Calculated properties

a-In-Zn-O (cation ratio In:Zn = 1:1), O atom (bonded to 1 In and 3 Zn; 2.44 Å from the defect) at interstitial H (charge -1; as H on metal; nearest metals Zn at 1.7 Å, In at 1.8 Å, Zn at 2.7 Å, Zn at 2.8 Å and Zn at 2.8 Å); r²SCAN (remark: not checked against measurements; a learned potential made the glass; usually not the lowest form at this charge; without the cell's charged background, about 0.2 eV higher per unit of positive charge; with the core hole its sign may differ); O 1s binding energy shift without final-state effects, relative to the O average in the defect-free film: -0.02 eV; O 1s binding energy shift in the initial-state approximation, relative to the same atom without the defect: -0.20 eV